{"compound": "a-SiCN:H (39 at.% H, Si36N22C28H54)", "system": "reaction Si-H + NH3 → Si-NH2 + H2 of one molecule with one Si-H bond, one typical site, r(Si–H) = 1.47 Å, CN of attacked Si = 1 H + 3 N, CN of leaving H = 1 Si", "method": "transition-state theory on r²SCAN+rVV10", "remark": "not checked against measurements; the glass is a bond-switching model; may be several orders of magnitude too high; no tunnelling or back reaction", "log10 of the reaction rate constant k in s⁻¹ at 25 °C, starting from the molecular precursor state beside the bond": -24.0, "common logarithm of the rate per bond in s⁻¹ at sorption equilibrium with 1 bar of gas at 25 °C": -24.1}
{"compound": "inward diffusive transport of H at the mixed Al–Ni termination of NiAl(110)", "system": "hydrogen coverage 1.4 nm⁻², from the most favorable site on the surface to the most favorable one at most 2.15 Å beneath it, neglecting quantum tunneling", "method": "RPBE + harmonic transition-state theory on rescaled rev-vdW-DF2 geometries and vibrations", "remark": "not checked against measurements", "log₁₀[k(200 °C)/s⁻¹]": -0.5, "log₁₀[k(300 °C)/s⁻¹]": 1.9, "log₁₀[k(400 °C)/s⁻¹]": 3.5}
{"compound": "gas-phase reaction Al(iPr-amd)(CH3)2 → Al(CH3CH(CH2)NC(CH3)NCH(CH3)CH3)(CH3) + CH4", "system": "iPr-amd: N,N'-diisopropylacetamidinate", "method": "transition-state theory on PBE0-D3(BJ) with Lindemann falloff", "remark": "the same calculation in ωB97M-V missed its lab check on main-group rates", "log10 of the rate constant in s⁻¹ at 300 °C in 100 Pa of N2": -12.2}
{"compound": "the gas-phase reaction Rh(EtCp)(chd) → Rh(cyclo[CH2CHCHCHCHCH]) + EtCpH", "system": "EtCpH: 1-ethylcyclopentadiene, chd: 1,3-cyclohexadiene", "method": "transition-state theory on CCSD(T)//PBE0-D3(BJ) with Lindemann falloff", "remark": "the same calculation in ωB97M-V missed its lab check on main-group rates; the saddle lies below the separated products; a ground state's spin is unsure", "log10 of the rate constant in s⁻¹ at 300 °C in 100 Pa of N2": -14.4}
{"compound": "diffusion of subsurface O toward the Al-terminated Al3Ti(110) surface", "system": "oxygen overlayer of 10.0 atoms/nm² (7 per cell), most loosely bound atom migrating from its most stable interstitial site in the top 2.15 Å to its most stable adsorption site, others left adsorbed", "method": "BEEF-vdW + harmonic transition-state theory on rescaled rev-vdW-DF2 geometries and vibrations", "remark": "not checked against measurements; the layer reconstructs the surface, and other reconstructions may be lower; metastable, as a structure with another adatom moved lies lower; rough, as the saddle is mainly a motion of other atoms", "log₁₀[k(200 °C)/s⁻¹]": 6.0, "log₁₀[k(300 °C)/s⁻¹]": 7.2, "log₁₀[k(400 °C)/s⁻¹]": 8.0}
{"compound": "inward migration of H at the Si-terminated t-MoSi2(112) surface", "system": "the most weakly bound atom of an adsorbed layer of 9.7 H atoms/nm² (8 per cell), with the others left on the surface, from its most stable site up to 2.15 Å deep to that 2.15 to 4.3 Å deep, no tunneling", "method": "BEEF-vdW + harmonic transition-state theory on rescaled rev-vdW-DF2 geometries and vibrations", "remark": "not checked against measurements", "log₁₀[k(200 °C)/s⁻¹]": 10.2, "log₁₀[k(300 °C)/s⁻¹]": 10.8, "log₁₀[k(400 °C)/s⁻¹]": 11.1}
{"compound": "subsurface N migration toward the (110) surface of Mo", "system": "1.8 N/nm², subsurface (≤ 2.15 Å deep) → surface, most stable site of each", "method": "RPBE + harmonic transition-state theory on rescaled rev-vdW-DF2 geometries and vibrations", "log₁₀[k(200 °C)/s⁻¹]": 10.5, "log₁₀[k(300 °C)/s⁻¹]": 10.9, "log₁₀[k(400 °C)/s⁻¹]": 11.2}
{"compound": "subsurface B migration toward the (111) surface of Cu", "system": "2.0 B atoms/nm², from the lowest-energy site at a depth of 2.15–4.3 Å to the lowest-energy site within 2.15 Å below the surface", "method": "r²SCAN+rVV10 + harmonic transition-state theory on rescaled rev-vdW-DF2 geometries and vibrations", "remark": "not checked against measurements", "log₁₀[k(200 °C)/s⁻¹]": 2.3, "log₁₀[k(300 °C)/s⁻¹]": 4.2, "log₁₀[k(400 °C)/s⁻¹]": 5.6}
{"compound": "the gas-phase reaction SiI3N(CH3)2 → CH3NCH2 + SiHI3", "method": "transition-state theory on ωB97M(2)//PBE0-D3(BJ) with Lindemann falloff", "remark": "the same calculation in ωB97M-V missed its lab check on main-group rates", "log10 of the rate constant in s⁻¹ at 300 °C in 100 Pa of N2": -14.5}
{"compound": "gas-phase reaction Al(CH3CH(CH2)CH3)2(N(CH3)2) → Al(CH3CH(CH2)CH3)(N(CH3)2)(CH3) + CH3CHCH2", "method": "transition-state theory on CCSD(T)//PBE0-D3(BJ) with Lindemann falloff", "remark": "the same calculation in ωB97M-V missed its lab check on main-group rates", "log10 of the rate constant in s⁻¹ at 300 °C in 100 Pa of N2": -3.8}
{"compound": "the gas-phase reaction NHCHCHNH → NHCHCN + H2", "method": "transition-state theory on PBE0-D3(BJ) with Lindemann falloff", "remark": "the same calculation in ωB97M-V missed its lab check on main-group rates", "log10 of the rate constant in s⁻¹ at 300 °C in 100 Pa of N2": -22.0}
{"compound": "Si3N4 in the amorphous state", "system": "reaction Si-N + H2 → Si-H + H-N of one molecule with one Si-N bond, at a typical 1.75 Å bond making Si–N–Si angles of 113° and 123°, target Si bonded to 4 N, leaving N to 3 Si", "method": "transition-state theory on r²SCAN+rVV10", "remark": "not checked against measurements; a learned potential made the glass; may be several orders of magnitude too high; the attacked bond doesn't fully break; no tunnelling or back reaction", "log10 of the reaction rate constant k in s⁻¹ at 25 °C, starting from the molecular precursor state beside the bond": -11.2, "common logarithm of the rate per bond in s⁻¹ at sorption equilibrium with 1 bar of gas at 25 °C": -35.8}